Computed values

Pt7Y6Sr4Si3 in Amm2, orthorhombic, without spin polarization; r²SCAN+rVV10; mass per unit volume 8.22 g/cc; cohesive energy (E_coh) 5.54 eV atom⁻¹; density of states at the Fermi level 0.455 per eV per atom
Rh2BiRbO6 in R-3, rhombohedral; r²SCAN; total magnetic moment per atom 0.0 Bohr magnetons per atom
ZnTe with As impurities at 10^19.25 cm⁻³, grown at 1000 °C under conditions corresponding to 0.22 on a scale from anion-poor (0) to anion-rich (1); VASP (PBEsol with hybrid band edges) (remark: in holes, at the solubility limit); log10 of the doping limit per cubic centimeter 19.53
MgCs2F4 in I4/mmm, tetragonal; GW (G0W0@r²SCAN); theoretical band-gap energy 10.4 eV
1T-vanadium(II) chloride in P-3m1, trigonal; r²SCAN+rVV10; exfoliation energy normalised by in-plane area 13.8 meV/Å^2
GeTe in Pmn21; r²SCAN+D4; theoretical band-gap energy 0.6 eV [measured: GeTe (amorphous): optical gap = 0.7 eV (298 K, Tauc gap)]
MoSe2, doped with 10^15.8 cm⁻³ Sb, grown at 1100 °C with anion share 0.4; VASP (PBEsol); log₁₀ of the hole density in cm⁻³ 15.79; dopant supersaturation -0.856 eV
SnS with Na impurities at 10^20.15 cm⁻³, grown at 490 °C under conditions corresponding to 1 on a scale from anion-poor (0) to anion-rich (1); VASP (PBEsol with hybrid band edges); log₁₀ of the hole density in cm⁻³ 20.15; acceptor ionization energy EA 0.00140 eV; log10(compensating charge concentration [cm^-3]) 15.45; dopant supersaturation -0.0239 eV